Computed values

TiNb2C3 (space group P-3m1), spin-orbit: if heavy; DFT (r2SCAN); ρph(300 K) along the best-conducting direction (r2SCAN, SOC-corrected where applicable): 21.11 μΩ·cm; ρ_max/ρ_min over directions (r2SCAN, SOC-corrected where applicable): 1.07; ρph(77 K) from Ziman's formula (r2SCAN, with any SOC correction): 2.05 μΩ·cm; phonon-limited TCR at room temperature (r2SCAN, including any SOC correction): 0.438 % per K; Drude momentum relaxation time of electrons at room temperature in r2SCAN, with any spin-orbit coupling correction included: 5.8 fs; r²SCAN intraband plasma frequency with spin-orbit coupling correction, if any: 6.19 eV
ZnTiN2 (space group Pna21); r2SCANh; volume: 11.9 Å^3/atom
ZnCuAgSiTe₄ (space group I4̄, tetragonal); a fit to the RPA's screening (on r2SCAN's bands); screening parameter: 1.18 Å⁻¹
Ba-Ca-Sn compound BaCaSn (space group Pnma, orthorhombic); a thermal average over PBEsol's bands (fitted to HSE06's); HSE06 conductivity effective mass of electrons: 0.275 mₑ